Simulation summary

With r²SCAN, we obtain for CuSi2N3 (Imm2) a shear modulus G of 131 GPa and an E of 330 GPa.
Calculations on α-GaAgO2 (R-3m) with r²SCAN+rVV10 yield a shear modulus G of 48 GPa and an E of 132 GPa.
With r²SCAN+U, we obtain for NaFeGa4O8 (Pm) a shear modulus G of 76 GPa and an E of 199 GPa.
Calculations on Cd3ZnO4 (R-3m) with r²SCAN yield a shear modulus G of 49 GPa and an E of 134 GPa.
With r²SCAN, we obtain for SrCdHf2O6 (Pmc21) a shear modulus G of 84 GPa and an E of 217 GPa.
Calculations on the Fe-Ni-Ir compound Fe9Ni2Ir5 (P4/mmm) with r²SCAN yield a shear modulus G of 80 GPa and an E of 214 GPa.
Calculations on VNi8Si2 (vanadium nickel silicide) (Immm) with r²SCAN yield a shear modulus G of 95 GPa and an E of 250 GPa.
With r²SCAN+U, we obtain for ZnFeO2 (Fdd2) a shear modulus G of 27 GPa and an E of 76 GPa.
With r²SCAN+rVV10, we obtain for CaLuAgTe3 (calcium lutetium silver telluride) (P2_1/m) a shear modulus G of 19 GPa and an E of 51 GPa.
With r²SCAN+D4, we obtain for As2Te3 (R3c) a shear modulus G of 5 GPa and an E of 14 GPa.
With r²SCAN+U, we obtain for ZnCrO3 (zinc chromium oxide) (P-1) a shear modulus G of 65 GPa and an E of 173 GPa.
With r²SCAN, we obtain for HfBeB2 (hafnium beryllium boride) (Pnma) a shear modulus G of 146 GPa and an E of 349 GPa.